First-principles data

SnTi2N (space group R3m) / DFT-PBEsol / theoretical band gap: 0.00 eV
PbInHf6 (space group P-6m2) / WC / theoretical band gap: 0.00 eV
SnAu3La3Mg2(010) surface (space group Amm2), 13.1 Å film / hybrid DFT (HSE06) / theoretical band gap: 0.00 eV
Cd2MgSTe2(010) surface (space group Cm), 11.0 Å film / HISS+SOC / theoretical band gap: 2.80 eV
Cu2Ni3Co, (0001)-oriented film, about 12 Å thick, with Pt for the outermost Ni / PBEsol+DMFT / theoretical band gap: 0.00 eV
SnTi4PN2(11-20) surface (space group P-6m2), 4.7 Å film / rev-vdW-DF2 / theoretical band gap: 0.00 eV
Mg3Cd2BeS3Te3 (space group Cm) / DFT (r2SCAN) / theoretical band gap: 1.92 eV
CuNi2Ru2 (space group I4/mmm) / BEEF-vdW / theoretical band gap: 0.00 eV
RuVNb4(101) surface (space group P4/mmm), 9.0 Å film / BEEF-vdW / theoretical band gap: 0.00 eV
SnSc2GeSb2Te8 (space group Pm) / r2SCAN+rVV10 / theoretical band gap: 0.49 eV
Zr6InC (space group R-3), (11-20) surface, 4.3 Å film / DFT-PBEsol / theoretical band gap: 0.00 eV
Ru3FeCa2Si2P2 (space group C2) / mBEEF / theoretical band gap: 0.00 eV
Mn2Au3Al (space group P4mm) / DFT-PBEsol / theoretical band gap: 0.00 eV
Sn2TiS2Se4 (space group C2/m), isolated sheet, 1 layer / HISS / theoretical band gap: 1.01 eV
InGaN2, (100) film, about 8 Å thick ({11-20} on the underlying hexagonal axes), with Al for the outermost In / hybrid DFT (HSE06) / theoretical band gap: 2.15 eV
ruthenium diselenide (space group C2/m), isolated sheet, 2 layers / DFT (LDA) / theoretical band gap: 0.63 eV; vs experiment: bulk RuSe2 (Pa-3): band gap = 0.9 eV